RbYSeO$_{3}$Cl$_{2}$ [P$\bar{1}$], electrons in the conduction band by HSE06 + SOC (remark: The electrons are so heavy that they may hop rather than move in bands, which the calculation assumes) -> S (600 K, doping 1e+18 cm⁻³) -800 μV/K, S (600 K, doping 1e+19 cm⁻³) -602 μV/K, S (600 K, doping 1e+20 cm⁻³) -403 μV/K, S (600 K, doping 1e+21 cm⁻³) -200 μV/K
ordered BaSe$_{1.5}$S$_{0.5}$ [P1], free holes by HSE06 + SOC -> S (600 K, doping 1e+18 cm⁻³) 655 μV/K, S (600 K, doping 1e+19 cm⁻³) 457 μV/K, S (600 K, doping 1e+20 cm⁻³) 261 μV/K, S (600 K, doping 1e+21 cm⁻³) 93 μV/K